First-principles data

Al4CON2 (I-42m) by DFT-HSE06 -> calculated energy gap 3.0 eV
NaTlPb2Br6 (R3) by DFT-HSE06 -> calculated energy gap 3.4 eV
K2Pd2USe4 (C2/m) by DFT-HSE06 -> calculated energy gap 0.0 eV
Sb2OSe2 (C2/m) by GW (G0W0 from r²SCAN) -> calculated energy gap 1.6 eV